Simulation summary

- [Ag(SO₄)(H₂O)₃]− in water, distorted tetrahedral, singlet, ligand bound by 1 sulfuryl O; ligand, in any protonation state: sulfate: ωB97M-V/SMD//B3LYP-D4 with no outer waters (remark: a structure keeps a stray imaginary mode) IAO net charge q(Ag) 0.76 e, SO₄ ligand group charge from intrinsic atomic orbital analysis -1.74 e, average H2O ligand charge (IAO) -0.01 e, most positive IAO partial charge among the hydrogen atoms 0.430 e
- pristine Cu(111), ordered monolayer of the phosphonic acid C8H19O3P (R-PO(OH)2 → RPO3* + H2, R = octyl): r2SCAN+rVV10 on rev-vdW-DF2 geometries (remark: this kind of calculation missed its lab check; at one density or more, includes a rearrangement of the surface) coverage Γ of lowest E per molecule (tested at 3.64, 4.55 and 5.21) 4.55 molecules/nm²
- layered hexagonal (held flat) AlN with Mg on 25% of the cation sites and Ti on 25% of the cation sites, stress-free, one quasi-random Al24Mg12Ti12N48 cell: DFT-LDA (remark: not checked against measurements) energy above the wurtzite phase -27.1 meV per formula unit
- amorphous Si2N2O with 1.7 NH2, 3.4 OH and 3.4 NH per nm², MoO2Cl2 adsorbed on a full inhibitor layer of (dimethylamino)trimethylsilane (bound by SiMe3(NMe2) + H* → SiC3H9* + C2H7N; 2.5 per nm²), less one molecule per cell,, 1.18 nm² cell, gas at 10 Pa: transition-state theory on HSE06-D3(BJ)//r2SCAN+rVV10 (remark: not checked against measurements; one patch of a glass that a learned potential made; the slab has a lower form; with estimated vibrations) log10 θ_eq of the intact molecule at 400 °C, neglecting reactions -5.5
- gaseous TiCl3(NH3), name: amminetrichlorotitanium: binary-encounter-Bethe (BEB) theory on Hartree-Fock orbitals with an ωB97M-V threshold (remark: not checked against measurements; its ionization threshold is unsure; Hartree-Fock's electronic state may differ from DFT's) total EI cross section (70 eV) 15.4 Å², total EI cross section (100 eV) 14.9 Å², total EI cross section (200 eV) 11.8 Å², total EI cross section (500 eV) 6.89 Å², total EI cross section (1000 eV) 4.17 Å²
- Mo [Im-3m], off-center N_Mo: LAK + defect scattering theory residual resistivity per atomic percent in the dilute limit 9.19 μΩ cm per at.%
- F/Si(110) at a coverage of one F on every top-layer Si atom, etch step (*Si)(*SiF)2SiF + H2O(g) + H2O(g) → (*Si)(*SiF)2Si(OH) + HF(g) + H2O(g) (H2O replacing F, with a second H2O as the proton's relay), 1.25 nm² cell: transition-state theory on HSE06-D3(BJ)//r2SCAN+rVV10 with a ωB97M-V cluster correction (remark: r2SCAN+rVV10 missed its lab check on barriers; a higher saddle may lie on the way; the products lie above the transition state) log base 10 of the per-second reaction rate constant of the adsorbed species at 25 °C -2.9, log base 10 of the per-second reaction rate constant of the adsorbed species at 250 °C 3.4, log base 10 of the per-second reaction rate constant of the adsorbed species at 600 °C 6.7
- ZrO₂ + 3.12 at.% C (cation basis), orthorhombic Pbca, antipolar, stress-free, one quasi-random Zr31CO64 cell: DFT (r2SCAN) (remark: not checked against measurements) relative energy with respect to the ferroelectric Pca2_1 phase -6.5 meV per formula unit
- rutile SnO₂, B at the Sn position, charge -1, B relaxed off the site, like an interstitial beside a vacancy, no free-carrier scattering, 1e20 defects/cm³: r2SCAN + T-matrix and Boltzmann transport (remark: this method missed its lab check on dopants that give free carriers; the defect's scattering is probably a little low) in-plane (⊥ c) lattice thermal conductivity at 300 K 24.5 W/(m K), lattice thermal conductivity along the c axis at 300 K 33.3 W/(m K)
- α-AlF₃(01-12) with an added AlF₃ monomer, ligand transfer F* + HCOOH → HCOO* + HF, which hands HCOO to the added Al atom (originally bonded to 5 F), 1.92 nm² cell: ωB97M-V//r2SCAN+rVV10 (remark: r2SCAN+rVV10 missed its lab check on barriers; a higher saddle may lie on the way; a lower path may exist; the barrier may be largely the molecule's release from another site) activation energy from the adsorbed state 2.21 eV, TS energy relative to separated reactants 0.12 eV, energy barrier of the back reaction from the adsorbed products 1.08 eV
- amorphous In-Ga oxide (In:Ga = 1:1), Ga atom (bonded to 5 O; to 4 O without the defect; 3.61 Å from the defect) at interstitial H (charge -1; as H on metal; nearest metals In at 1.7 Å, In at 2.0 Å, Ga at 3.2 Å, Ga at 3.5 Å and In at 3.5 Å): LAK on r2SCAN geometries (remark: such values missed their lab check; a learned potential made the glass; usually not the lowest form at this charge; includes a lasting rearrangement of the glass) C_Q(⁷¹Ga) -17.7 MHz
- gas-phase dissociative electron attachment e⁻ + AlH2(NHMe) → AlH(NHMe)⁻ + H: CCSD(T)//ωB97X-D3(BJ) (remark: not checked against measurements) thermochemical threshold at 0 K 2.61 eV